First-principles data

PET-MAD-S 1.6 (machine-learned potential) run on PtRh₂Ga [Cmmm, no. 65] finished: V/N = 14.1 A^3/atom